formula	symmetry	theory	remark	transverse speed of sound in a polycrystal [km/s]	elastic Debye temperature [K]
FeMn2Pt2Ni4	No. 71	MACE-MPA-0 (machine-learned potential)	not the ground state	2.579	367.4
Y2HfTiN2O4	No. 5	DFT-PBEsol	-	3.624	524.4
Rh5PtAu2Zn4	No. 139	PET-OMAD-S (machine-learned potential)	-	2.123	295.5
Cu2HgSiS2Se2	No. 42	DFT-PBEsol	-	2.138	261.8
MgSiPAs	No. 24	BEEF-vdW	-	3.356	393.9
In2GaAlSb3P	Cm	SevenNet-l3i5 (machine-learned potential)	-	1.983	210.9
MgScCu2Ag2	No. 44	PET-OMat-S (machine-learned potential)	-	2.231	289.0
MgZnGeO4	No. 74	DFT-PBEsol	-	3.981	609.8
Y2Hf2Ru3Ir	No. 107	MACE-MPA-0 (machine-learned potential)	-	2.468	310.4
CdZn5STe3Se2	Cm	Stillinger-Weber (force field)	-	2.365	266.6
CsYIn2I2Br4	No. 1	DFT-PBEsol	-	0.974	96.13
CrCoNi3	No. 8	PET-OMat-S (machine-learned potential)	-	3.453	516.6
CsRbGeF4Br2	No. 119	DFT-PBEsol	-	1.071	120.1
B2NP	No. 31	DFT-PBEsol	-	7.957	1273
ordered AlP0.75As0.25	No. 25	DFT-HSE06	-	4.279	512.9
KRbMg2Ag2Te4	C222	SevenNet-l3i5+D3(BJ) (machine-learned potential)	-	1.332	143.0
Ru6Zn4SiGe	No. 12	SevenNet-l3i5 (machine-learned potential)	-	2.286	319.6
Cu2MnSbS4	I-42m	DFT-PBEsol	-	1.266	158.7
ZnCo2In	P4/mmm	DFT-PBEsol	-	2.868	405.9
Li2YBiTe4	No. 10	rev-vdW-DF2	-	1.896	203.1
Na2ZnSnSe2S2	No. 5	PET-OMat-S (machine-learned potential)	-	1.651	183.6
InAl4P3As2	No. 119	DFT (LDA)	-	3.451	409.4
Zn2Si2P3Sb	No. 5	DFT-PBEsol	-	3.421	413.2
CaZnGa4O8	No. 216	DFT-PBEsol	-	3.103	466.0
LiSi2P3	Imm2	rev-vdW-DF2	-	4.056	501.6
Y6Si3TeS2	No. 12	MACE-MPA-0 (machine-learned potential)	-	3.074	349.9
Zn2CdC3N6	No. 12	DFT-PBEsol	-	2.616	392.0
TaMoAs2	No. 44	DFT-PBEsol	-	3.093	403.2
CdTlGaSe2Te2	No. 5	DFT-PBEsol	-	1.521	161.2
Y2CuAgSe4	No. 8	MACE-MPA-0 (machine-learned potential)	-	1.882	213.1
Zr8TaW	No. 2	DFT-r2SCAN	-	2.021	241.7
ZnCdHg3STe4	No. 8	MACE-MPA-0 (machine-learned potential)	-	1.501	155.6